First-principles data

Within HSE06-D3(BJ)//r2SCAN+rVV10, the reaction O-H* + MoO2Cl2 → O-MoO2Cl* + HCl at a full inhibitor layer of (dimethylamino)trimethylsilane (bound by SiMe3(NMe2) + H* → SiC3H9* + C2H7N; 2.8 per nm²) on amorphous SiO2 with 4.1 OH/nm² (1.45 nm² surface unit cell) (remark: not checked against measurements; one patch of a glass that a learned potential made; the slab has a lower form) is found to have a transition-state energy relative to the separated reactants of 0.70 eV, an E_a from the adsorbed state of 1.29 eV, an energy change of reaction from isolated reactants to adsorbed products of -0.02 eV and an overall reaction energy, separated reactants to separated products of 0.20 eV.

Within RPBE//r2SCAN+rVV10, the reaction HfCl4 → HfCl3* + Cl* (dissociative adsorption) on pristine GaN(10-10) surface (surface cell area 0.99 nm²) (remark: not checked against measurements) is found to have a binding energy before reaction (negative if bound) of -1.77 eV and a reaction energy ΔE, separated reactants → product of -1.70 eV.

interstitial O in amorphous InGaZnO4 (cooling rate of 3 × 10¹² K/s) (at a site where it rests at charge 0 as a peroxide ion, with O bonded to Ga at 2.06 Å, In at 2.37 Å, In at 2.44 Å, and O bonded to Ga at 1.86 Å, In at 2.44 Å, Fermi level at the conduction band minimum, against ½O2) was studied in HISS (remark: a learned potential made the glass; not checked against measurements, and a related check on crystals missed; one site in one model), where its formation energy of the defect in the -2 charge state equals -1.91 eV.

Within rev-vdW-DF2 with spin-orbit coupling, a 3-layer stack of MoSe2 in AbA BcB CbC stacking (sites lettered from the bottom, anions in capitals) (remark: not checked against measurements) is found to have a change in average atomic-site electrostatic potential from layer 1 to layer 2 (numbered from the bottom up) of -42.7 mV and a change in average atomic-site electrostatic potential from layer 2 to layer 3 (numbered from the bottom up) of -11.3 mV.

the gas-phase ligand exchange MoO2(acac)2 + AlH3 → MoH(O)2(acac) + AlH2(acac) (acac: acetylacetonate) was studied in ωB97X-D3(BJ), where its entropy change from separated reactants to the transition state on the singlet potential energy surface at 298 K and 1 bar equals -172.1 J/(mol K) and its ZPE contribution to ΔH‡ relative to the separated reactants on the singlet surface equals 14.8 kJ/mol.

Within HSE06, a Mo interstitial (Mo_i) in monoclinic hafnia in P21/c (charge +3, spin 1/2, about C1 symmetry, nucleus: O with 1 Mo at 2.04 Å and 4 Hf at 2.13 to 2.50 Å, 2.04 Å from the atom with the most spin) is found to have an oxygen-17 hyperfine interaction tensor eigenvalue closest to zero of 0.80 MHz, an intermediate-magnitude principal value of the ¹⁷O hyperfine tensor of 1.75 MHz, a ¹⁷O A-tensor eigenvalue of largest magnitude of -16.8 MHz and a core-polarization contribution to the ¹⁷O isotropic hyperfine coupling constant of 3.93 MHz.

Within HSE06 on r2SCAN+rVV10 geometries, antipolar orthorhombic (Pbca) HfO2 with Sr on 3.12% of the cation sites and compensating vacancies on 1.56% of the O sites (clamped to the polar phase's (001) plane at +3% biaxial strain, in its own lowest orientation, one quasi-random Hf31SrO63 cell) (remark: not checked against measurements) is found to have a computed energy gap (counting any defect levels) of 5.76 eV.

Within PBEsol (partly with r2SCAN force constants) + T-matrix and Boltzmann transport, Sc on Si's site in 3C-SiC in F-43m (charge -1, no free-carrier scattering, 1e20 defects/cm³) (remark: the same calculation in r2SCAN missed its lab check on dopants that give free carriers; the defect's scattering is probably a little low; from a small supercell, whose images affect the defect strongly) is found to have an average phonon-defect scattering rate at 2 THz of 0.29 ns⁻¹, an average phonon-defect scattering rate at 3 THz of 1.9 ns⁻¹, an average phonon-defect scattering rate at 4 THz of 11 ns⁻¹, an average phonon-defect scattering rate at 6 THz of 280 ns⁻¹, an average phonon-defect scattering rate at 8 THz of 110 ns⁻¹ and an average phonon-defect scattering rate at 12 THz of 53 ns⁻¹.

Within TASK on r2SCAN geometries, P42/mnm SnO2 with [Bi_Sn] = 1.1×10²¹ cm⁻³ (4.17% of Sn sites) (neutral dopants arranged periodically, fixed undoped r2SCAN cell, without spin-orbit interaction) (remark: not checked against measurements; its carriers are neither clearly free nor bound) is found to have a computed minority-spin in-gap impurity band centroid above the valence band edge of 2.17 eV, a computed lower edge of the spin-down (minority) in-gap impurity band relative to E_V of 1.81 eV, a computed top of the minority-spin in-gap impurity band relative to the VBM of 2.27 eV, an occupancy of the minority-spin in-gap impurity band of 0.0 %, a Bi-projected weight of the in-gap impurity band (minority spin) of 32 % and a contribution of the atoms neighboring Bi to the minority-spin in-gap impurity band of 47 %.

Within ωB97M-V//ωB97X-D3(BJ), the gas-phase dissociation Sn(vinyl)4 → Sn(vinyl)3 + C2H3 (remark: not checked against measurements) is found to have an energy required to break the bond at T = 0 K of 3.27 eV.

Within r2SCAN+rVV10, one Rh atom on free-standing graphene with a trivacancy (remark: this method missed its lab check) is found to have a binding energy at the most stable site, relative to the free atom (positive = bound) of 7.48 eV, a lowest-energy-site energy with respect to bulk rhodium of -1.70 eV and an energy of the most strongly bound site measured from the adatom state on the pristine sheet of -6.09 eV.

Within ωB97X-D3(BJ), the transition state of the gas-phase protolysis SiH3N(CH3)2 + HCOOH → SiH2(N(CH3)2)(OCHO) + H2 (singlet path) is found to have an unsigned imaginary frequency ν_i of 762 cm^-1, an additional inter-reactant Si–H bond distance of 2.20 Å, a Mayer bond index of the additional Si–H bond joining the two reactants of 0.14 and an overall charge on the first reactant's atoms by Hirshfeld (stockholder) partitioning of 0.07 e.

The band of the symmetric Si-C stretch of CH3 bonded to Si (mixed with the skeletal bend at Si bonded to two C, N and O; one mode per cell) at the reacting site after the step O-H* + SiMe2(NMe2)2 → O-SiMe2(NMe2)* + HNMe2 on hydroxylated alpha-Al2O3 (0001) carrying 15.3 × 10¹⁴ bridging OH/cm² (1.4 nm² supercell) was studied in rev-vdW-DF2 (remark: not checked against measurements; the product may have lower forms), where its absolute IR intensity A per cell (E-field perpendicular to the surface) equals 0.0 km/mol.

dissociative electron capture by gaseous WHF5 to give WF5 + H⁻ was studied in CCSD(T)//ωB97X-D3(BJ) (remark: not checked against measurements), where its thermochemical threshold at 0 K equals 1.27 eV.

Within rev-vdW-DF2, H2O adsorbed on Ru(0001) precovered with 1.9 (EtCp) per nm² (1.59 nm² cell) (remark: this method missed its lab check on clean surfaces; the clean surface's cell may differ in width) is found to have an adsorption energy difference from the bare surface (positive if weaker) of 0.13 eV.

Within r2SCAN, Al at the Σ5 (210)[001] symmetric tilt grain boundary in fcc Cu (substituting for Cu, 1.17 solute atoms per nm²) is found to have a shortest aluminum-copper distance of 2.63 Å, an Al solute Bader net charge of 1.43 e and a GB expansion along the plane normal, referenced to the clean GB of 0.04 Å.

H2 adsorbed on AlN(0001), with NH2 on three in four of the top Al atoms and NH3 on the rest, carrying the product of N-H* + Ru(EtCp)2 → N-Ru(EtCp)* + EtCpH (1.00 nm² surface unit cell) was studied in optB88-vdW//r2SCAN+rVV10 (remark: not checked against measurements; the polar slab has an unscreened field; the precursor's own reaction is doubtful; the reference surface relaxed to a lower form), where its adsorption energy for molecular (undissociated) adsorption, negative if favourable equals -0.10 eV.

Within r2SCAN on r2SCAN+rVV10 geometries, a Cl atom (in Cl3Ti; bonded to Ti) of the adsorbed product of the step TiCl4 → TiCl3* + Cl* on bare (111)-oriented rhodium surface (1.01 nm⁻² coverage) (remark: the product may have lower forms) is found to have a Bader charge on Cl in the ground state of -0.58 e, a Cl Bader charge (core-hole state, incl. hole charge) of 0.03 e and a screening electrons gained by the adsorbate with the core hole (Bader count, which overstates charge transfer) of 0.69.

The hop of a host Si atom into an adjacent Si vacancy in titanium disilicide in Fddd (d = 2.67 Å, Δr = (0, 0.32, 0) in fractional coordinates, a < b < c setting) was studied in RPBE + a wind-force scattering model (remark: the same calculation in r2SCAN missed its lab check; its sign is often wrong in transition metals), where its electron-wind coefficient K = Z*_wind ρ for current along the jump (negative for a push along the electron flow) equals -100 uOhm cm.

The surface step with line direction [011] on the (100) plane of iridium in Fm-3m (obtained from the unreconstructed stepped (5 -1 1) surface with single-layer steps and 6.8 Å terraces) was studied in PBEsol (remark: the same calculation in r2SCAN+rVV10 missed its lab check), where its step formation energy E_step per unit cell along the step equals 216 meV and its E_step per unit length equals 79.7 meV/Å.

gaseous BMe2(OtBu) (name: (tert-butoxy)dimethylborane) was studied in ωB97X-D3(BJ), where its Hirshfeld partial charge on boron equals 0.22 e, its charge per CH3 ligand (Hirshfeld) equals -0.08 e and its t-butoxide ligand charge (Hirshfeld) equals -0.05 e.

Within PBEsol, Sn-substituted anatase TiO2 (1 Sn on Ti sites per 8 formula units) ((001) epilayer with +2% biaxial strain, sp. gr. P2) (remark: not checked against measurements) is found to have a lowest zone-center optical phonon frequency of the 24-atom cell without LO-TO splitting of 40 cm^-1 and a highest Γ-point optical phonon frequency (24-atom cell, without LO-TO splitting) of 768 cm^-1.

Within r2SCAN+rVV10, ZnMe2 adsorbed on hydroxylated wurtzite ZnO(10-10), with 3.0 terminal OH, 3.0 bridging OH and 3.0 H2O per nm² (molecular adsorbate, areal density 0.75 nm⁻²) is found to have a surface deformation energy of 0.25 eV, a distortion energy of the adsorbate, E_dist,ads of 0.08 eV, an interaction energy between the distorted adsorbate and distorted surface of -0.95 eV and an E_c^nl contribution to E_ads of -0.29 eV.

The reaction AlH* + F* + H2(g) → AlH2* + HF(g) at a top Al atom (originally bonded to 5 F) on 5-coordinate surface site on α-AlF3(01-12) (surface unit cell of 1.92 nm²) was studied in RPBE//r2SCAN+rVV10 (remark: not checked against measurements; a state may be metastable), where its ΔE of ligand uptake equals 1.87 eV.

Within PBE0-D3(BJ)//ωB97X-D3(BJ), the gas-phase electron-impact dissociative ionization FeI(CO)2 + e⁻ → CO⁺ + FeI(CO) + 2e⁻ (remark: not checked against measurements) is found to have a thermochemical threshold at 0 K of 14.82 eV.

Within HISS, interstitial F in monoclinic ZrO2 in P21/c (net spin 2 μB at charge +1 and 1 μB at charge 0, in a metastable form at charge +1) (remark: the same atoms are lower as another defect; the host itself traps this carrier about as well; this method missed its lab check) is found to have a trap level E_t − E_v (+1/0) of 0.75 eV and a trap depth E_c − E_t (+1/0) of 5.39 eV.

A Cu interstitial (Cu_i) in YAG (yttrium aluminum garnet) was studied in r2SCAN (remark: the spin is unsure; a lower state may be missing), where its number of unpaired spins in charge state +2 equals 1, its number of unpaired spins in charge state +1 equals 0.0, its number of unpaired spins in charge state 0 equals 1 and its on-site magnetic moment of Cu in the +2 charge state, integrated over the PAW sphere equals 0.61 Bohr magnetons.

[VOCl2(OH)(H2O)2](aq) ⇌ [VO2Cl2]⁻(aq) + 2 H2O + H⁺(aq) was studied in ωB97M-V/SMD//B3LYP-D4 with 12 explicit outer waters (remark: this method missed its lab check; the method's mean absolute error on like measurements is 1.6 log units; a species may have a lower form), where its ionisation constant pKa at 25 °C equals 0.7 and its standard Gibbs free energy change for the reaction at 25 °C equals 3.8 kJ/mol.

Within r2SCAN, an O atom (bonded to 4 In; 3.27 Å from the defect) at an O vacancy (charge 0; the missing O was bonded to 1 In, 2 Ga and 1 Zn; nearest metals Ga at 1.6 Å, In at 1.7 Å, Ga at 2.5 Å, Zn at 2.6 Å and In at 3.8 Å) in amorphous 1:2:1 indium-gallium-zinc oxide (remark: not checked against measurements; a learned potential made the glass; with the core hole its sign may differ) is found to have an O 1s binding energy shift without final-state effects, relative to the O average in the defect-free film of 0.00 eV and a ΔE_B(O 1s, initial state) with respect to the same site in the defect-free cell of 0.03 eV.

the reactant complex (RC) of the oxidative addition W(CO)5(g) + HI(g) → WHI(CO)5(g) (multiplicity: singlet) was studied in PW6B95-D3(BJ)//ωB97X-D3(BJ) (remark: not checked against measurements), where its enthalpy change from the free reactants at 298 K equals -80.2 kJ/mol.

the hydrolysis of the B–F bond in [B(OH)F2–F]⁻ by H2O in aqueous solution (3 further explicit waters, in pure water, dissociative path) was studied in r2SCAN-D4/SMD//B3LYP-D4 (remark: this method missed its lab check; rough, as its top isn't a saddle), where its Gibbs free energy barrier at 25 °C (largest rise from the reactants or any preceding minimum) equals 81.0 kJ/mol and its log₁₀(k_TST/s⁻¹) per bond (pure H₂O, 25 °C) equals -1.4.

An Al substitutional on Ge (AlGe) in α-quartz germania in P3121 (most favourable atomic arrangement for each defect charge) was studied in DD-r2SCAN (remark: the supercell may bias an open shell's anisotropy; not checked against measurements), where its biaxial strain coefficient of the formation energy ((001) plane, tensile strain positive) in charge state +1, Fermi energy at the valence-band maximum equals -12 meV/%, its dE_f/dε for uniaxial stress ∥ [100] (ε > 0 in tension, q = +1, E_F = E_VBM, min. over orientations) equals -4 meV/% and its max. dE_f/dε over orientations (uniaxial stress ∥ [100], tensile ε > 0, q = +1, E_F = E_VBM) equals -4 meV/%.